Computed values

formula	space group	system	method	remark	surface energy σ [J/m^2]
Ta7LaO19(10-12) surface	No. 188	-	r2SCAN	-	1.29
GaInCuLiTe4(101) surface	No. 82	-	r2SCAN+rVV10	-	0.49
SnBa3O5(001) surface	No. 38	-	r2SCAN	-	0.81
orthorhombic perovskite NbSrO3(111) surface	-	-	r2SCAN	-	1.50
Be2CuRh(110) surface	No. 123	-	r2SCAN	-	2.35
HgGe2O5	P-1	(110) surface	r2SCAN	-	0.50
Fe5Pt	Cmmm	(001) surface	r2SCAN	-	2.38
Al2SnO5	Cmcm	(100) surface	r2SCAN	-	1.25
MoNa3O4(110) surface	No. 31	-	r2SCAN+U+rVV10	-	0.44
IrTiZr(112) surface	No. 74	-	r2SCAN	-	2.39
PdMg(112) surface	No. 123	-	r2SCAN	-	1.40
SnGeS2(011) surface	No. 26	-	r2SCAN+rVV10	-	0.41
Hf11N12(1-20) surface	No. 2	-	r2SCAN	-	1.81
Ra3In2(PO4)4	P21/c	(111) surface	r2SCAN	perhaps lowered by a distortion	0.83
ScCuRa2O4(101) surface	No. 123	-	r2SCAN	-	0.91
Y2Te5	Cmcm	(010) surface	r2SCAN+rVV10	-	0.19
Heusler SnAg2Li(331) surface	-	-	r2SCAN	-	0.73
NdIO5(10-2) surface	No. 15	-	r2SCAN	-	0.75
Nb5S4(120) surface	No. 87	-	r2SCAN	perhaps lowered by a distortion	1.06
IrNiMg(121) surface	No. 74	-	r2SCAN	-	1.97
4H-BaRhO3	P63/mmc	(10-11) surface	r2SCAN	-	1.02
ScSe3(10-2) surface	No. 11	-	r2SCAN+rVV10	-	0.27
Ta5Ge3(211) surface	No. 140	-	r2SCAN	-	2.09
NbZn15O16(010) surface	No. 8	-	r2SCAN	-	0.80